* Sn3K2Te5(010) slab (space group #12), film 9.0 angstroms in thickness: r²SCAN electron affinity χ 4.37 eV
* Re2SSeTe2 (space group #2), atomically thin sheet, 2L: optB88-vdW electron affinity χ 4.13 eV
* AcHO2(100) slab (space group #4), film 4.2 angstroms in thickness: optB86b-vdW electron affinity χ 1.94 eV
* WMo2Se6, neutral Se-on-Mo antisite (site 1 of 2) in a sheet, 27-atom cell: WC electron affinity χ 4.71 eV
* SrSbS2I (space group P21/m), (110) surface, 4.2 Å film: SOGGA electron affinity χ 3.62 eV
* LaNaRb2F6(100) slab (space group #87), film 9.5 angstroms in thickness: r²SCAN electron affinity χ 1.33 eV
* NbGaO4(001) slab (space group #13), film 12.4 angstroms in thickness: GGA-PBEsol electron affinity χ 4.23 eV
* NaICl2(10-10) slab (space group #194), film 3.8 angstroms in thickness: r²SCAN electron affinity χ 3.98 eV
* scheelite-type TcKO4(001) slab, film 9.4 angstroms in thickness: HSE06 electron affinity χ 3.92 eV
* HfSn4SSe9 (space group Cm), sheet, 2 layers: EV93 (remark: doubtful) electron affinity χ 4.90 eV
* ScSbSe2Te (space group #8), atomically thin sheet, 2L: HSE06+D3(BJ) (remark: doubtful) electron affinity χ 4.35 eV
* Ga5N2PAs2(11-20) slab (space group #160), film 3.6 angstroms in thickness: HSE06 electron affinity χ 3.25 eV
* CrLiRb2I6(10-10) slab (space group #164), film 6.8 angstroms in thickness: r²SCAN+SOC electron affinity χ 4.08 eV
* AsP5 (space group #8), atomically thin sheet, 3L: rev-vdW-DF2 (remark: doubtful) electron affinity χ 4.71 eV
* ZrSnPtS6 (space group Cm), sheet, 1 layer: rVV10 electron affinity χ 5.34 eV
* Mo4WS4Se6 (space group #8), atomically thin sheet, 1-layer slab: HSE12 (remark: doubtful) electron affinity χ 3.99 eV